Neutral O in an interstitial position in Cd2Zn2SeTe3 (Pm) (32-atom host supercell) was studied in r²SCAN, where its computed largest energy gap near the Fermi level equals 1.319 eV and its computed E_gap (HOMO-LUMO) equals 1.319 eV.
RhPt5 (P4/mmm) was studied in r²SCAN+SOC, where its density of states within about 0.2 eV of the Fermi energy equals 1.626 states/eV per atom.
Within GGA-PBEsol, neutral Pd on the Cu site in Pd5CuAs (P4/mmm) (28-atom host supercell) is found to have a density of states within about 0.4 eV of the Fermi energy of 0.649 states/eV per atom.
orthorhombic beryllium silicon nitride (Pna21) was studied in HSE, where its computed direct band gap equals 6.687 eV.
RbCuF3 (I4/mcm) was studied in r²SCAN, where its density equals 4.907 g/cm³, its mean nearest-neighbor separation equals 2.104 Å, its a equals 5.938 Å, its cell parameter along the c axis equals 7.908 Å and its average nearest-neighbor distance around Rb (CN = 12) equals 2.918 Å. In experiments on RbCuF3 (I4/mcm), a = 6.001, c = 7.894 Å (tetragonal distorted perovskite).
Within GGA-PBEsol, Bi-site Sb in La5Cu2Bi (I4/mcm) (on 1 of 4 sublattice sites) is found to have a density of states within about 0.4 eV of the Fermi energy of 1.275 states/eV per atom.
Cu-site In (12-fold site) in η-Ti3Cu3O (on 1 of 12 sublattice sites) was studied in GGA-PBEsol (remark: doubtful: the average over energy may be far from the value at the Fermi level itself, and can even change the other way), where its density of states within about 0.4 eV of the Fermi energy equals 0.871 states/eV per atom.
Within r²SCAN, ZrTaNb6 (Amm2) is found to have a computed band gap of 0.0 eV.